Q: What does PBEsol give for the (1 1 0) surface of cubic Cs₂GeF₆ in Fm-3m (9.7 Å film)?
A: The specific surface energy is 0.2 J/m^2.

Q: What does r2SCAN give for Al on the Ni site (AlNi) in trigonal NiCuSb₂ (nickel copper antimonide) in P-3m1 (11.1% Al)?
A: The a-axis lattice constant is 4.096 Å, the c is 5.124 Å, the average distance from the impurity site to the 8 nearest atoms is 2.714 Å and the relative variation of the volume per atom is 1.937 %.

Task: estimate the PBEsol result for the (11-20) surface of Na4TlCl4Br in R-3m (4.1 Å film).
Answer: CBM depth below vacuum 2.1 eV

Task: estimate the PBEsol result for In on the Sn site (InSn) (site 2 of 2) in monoclinic Pb₂Sn₄Se₃Te₃ in P2/m (1 in 8).
Answer: substitutional energy 0.2 eV

Q: What does PBEsol give for tetragonal HfTiO₄ (hafnium titanium oxide) in P-42₁m?
A: The calculated direct band gap is 2.490 eV.

Q: What does PBE give for the (0 0 1) surface of rock-salt MnO (13.3 Å film) (remark: not the ground state; doubtful)?
A: The density of states N(E) averaged over approximately EF ± 0.2 eV is 0.367 states/eV per atom.

Q: What does MACE-MPA-0 (machine-learned potential) give for monoclinic In₂Ga₂Al₂SbAs₅ in C2?
A: The atomic volume is 27 Å^3/atom.

Task: estimate the PBE result for a neutral S vacancy (VS) in rhombohedral MnS (manganese sulfide) in R-3m (28-atom cell).
Answer: average outward displacement of the defect's nearest neighbors -0.241 Å and maximum host-atom displacement 0.639 Å